DFT results

When the gas-phase dissociative ionization e⁻ + Me2C=CH2 → CH3CCH2 + CH3⁺ + 2 e⁻ (parent molecule: isobutene) is calculated with r2SCAN-D4//ωB97X-D3(BJ), the thermochemical reaction threshold ΔE(0 K) is 13.97 eV. We ran r2SCAN-D4//ωB97X-D3(BJ) on the gas-phase ion-pair formation e⁻ + SnCl3(NMe2) → SnCl2(NMe2)⁺ + Cl⁻ + e⁻ (remark: not checked against measurements) and found that its thermochemical reaction threshold ΔE(0 K) is 7.67 eV. We ran B2GP-PLYP-D3(BJ)//ωB97X-D3(BJ) on the gas-phase dissociative ionization e⁻ + NbEtF4 → NbF4⁺ + C2H5 + 2 e⁻ (remark: not checked against measurements) and found that its thermochemical reaction threshold ΔE(0 K) is 10.40 eV. When the F⁻ + MoH2F2⁺ (rearranged) ion-pair channel of gas-phase MoH2F3 under electron impact is calculated with CCSD(T)//ωB97X-D3(BJ) (remark: not checked against measurements), the thermochemical reaction threshold ΔE(0 K) is 9.99 eV. When the gas-phase dissociative ionization e⁻ + Co(PF3)3 → Co(PF3)2⁺ + PF3 + 2 e⁻ is calculated with ωB97M-V//ωB97X-D3(BJ) (remark: not checked against measurements), the thermochemical reaction threshold ΔE(0 K) is 7.91 eV. We ran ωB97M-V//ωB97X-D3(BJ) on the gas-phase dissociative ionization e⁻ + ScH(NHMe)2 → Sc(NHMe)2 + H⁺ + 2 e⁻ (remark: not checked against measurements) and found that its thermochemical reaction threshold ΔE(0 K) is 16.70 eV. When the gas-phase dissociative ionization e⁻ + Me2SO2 → CH3SO2⁺ + CH3 + 2 e⁻ (parent molecule: dimethyl sulfone) is calculated with CCSD(T)//ωB97X-D3(BJ) (remark: not checked against measurements), the thermochemical reaction threshold ΔE(0 K) is 11.74 eV. We ran B2GP-PLYP-D3(BJ)//ωB97X-D3(BJ) on the gas-phase ion-pair formation e⁻ + Cu(allyl)2 → Cu(allyl)⁺ + allyl⁻ + e⁻ (remark: not checked against measurements) and found that its thermochemical reaction threshold ΔE(0 K) is 8.35 eV. When the gas-phase dissociative electron attachment e⁻ + 2-C4F8 → CF3CFCF + CF3⁻ (parent molecule: (E)-octafluoro-2-butene) is calculated with PBE0-D3(BJ)//ωB97X-D3(BJ) (remark: not checked against measurements), the thermochemical reaction threshold ΔE(0 K) is 2.73 eV. When the gas-phase dissociative electron attachment e⁻ + Si(OH)2 → Si(OH)⁻ + OH is calculated with PBE0-D3(BJ)//ωB97X-D3(BJ) (remark: not checked against measurements), the thermochemical reaction threshold ΔE(0 K) is 4.67 eV. We ran ωB97M-V//ωB97X-D3(BJ) on the gas-phase ion-pair dissociation e⁻ + FCO → CF⁺ + O⁻ + e⁻ (remark: not checked against measurements) and found that its thermochemical reaction threshold ΔE(0 K) is 14.49 eV. We ran PBE0-D3(BJ)//ωB97X-D3(BJ) on the gas-phase dissociative electron attachment e⁻ + SnMe3Br → SnMe3 + Br⁻ (remark: not checked against measurements) and found that its thermochemical reaction threshold ΔE(0 K) is 0.44 eV.